Computed values

r2SCAN meta-GGA predicts that a (10-11)-oriented Cd2BaP2 surface (P-3m1) (thickness t = 10.3 Å) has an electron affinity of 2.35 eV. vdW-DF-cx gives a (001)-oriented scheelite-type zirconium orthogermanate surface (thickness t = 5.3 Å) an electron affinity of 3.55 eV. MS2 predicts that a (11-20)-oriented CuPt-ordered In0.5Ga0.5Sb surface (thickness t = 8.9 Å) has an electron affinity of 3.95 eV. In the lab, Bi2Te3 (R-3m) shows an electron affinity of 5.2 eV. vdW-DF-cx gives a sheet of Bi2Te3 (R-3m) (1 layer) an electron affinity of 4.26 eV. DFT (PBE) predicts that a (100)-oriented Lu2Si3N4O3 surface (P-421m) (thickness t = 7.6 Å) has an electron affinity of 3.23 eV. DFT (PBE) predicts that a (100)-oriented ZrNa4CO6 surface (C2) (thickness t = 14.0 Å) has an electron affinity of 1.55 eV. PW91 gives the (001) surface of alpha-Sn (Fd-3m) (11.4 Å film, hydrogen-capped) an electron affinity of 4.55 eV. DFT (PBEsol) predicts that the (010) surface of digold trisulfide (Au2S3) (Fdd2) (thickness t = 7.1 Å) has an electron affinity of 4.86 eV. DFT (PBEsol) predicts that a (100)-oriented Mg3F2Br4 surface (I4/mmm) (thickness t = 7.7 Å) has an electron affinity of 3.45 eV. DFT-LDA predicts that a sheet of Sb2Se2Te (R3m) (3 layers) (remark: doubtful) has an electron affinity of 4.58 eV. DFT (PBEsol) gives a (11-20)-oriented ordered CdSe0.5Te0.5 surface (R3m) (thickness t = 8.9 Å) an electron affinity of 4.15 eV. DFT-LDA gives a sheet of WMoSe4 (C2/m) (1 layer) an electron affinity of 4.08 eV. LAK gives an ultrathin sheet of B2CSe (R3m) (2-layer) an electron affinity of 3.13 eV. DFT (PBE) predicts that a (100)-oriented ordered Hf0.5Zr0.5O2 surface (Pmmn) (thickness t = 5.4 Å) has an electron affinity of 2.19 eV. r2SCAN meta-GGA gives a (001) thin film of magnesium monosulfide (MgS) (film thickness ~10 Å) an electron affinity of 2.23 eV. r²SCAN+D3(BJ)-ATM gives the (010) surface of LiLa2RuO6 (P21/c) (11.6 Å film) (remark: not the ground state) an electron affinity of 4.45 eV.